Crystal  Space group  System  Theory  Magnetization M [μB per atom]
MoCoPt2  Pmm2, orthorhombic  moments aligned ↑↑↓↓  GGA-PBEsol  0.00